DFT results

## orthorhombic In2H2ClF3 (#69)
PBE results
remark: doubtful: the cell and its end members may not have kept one structure
energy of mixing from InHF2 and InHCl2 in the P4/mmm structure: 28.80 meV/atom

## SnSO4 (Pnma), sheet, 2 layers
rev-vdW-DF2 results
ionization energy: 8.3 eV

## NiAs-type chromium antimonide (#194)
PBEsol results
net moment: 1.4 μB/atom

## Sr2MgB2O6 (C2/m), (100) surface, 8.0 Å film
HSE06@PBE results
ionization energy: 5.7 eV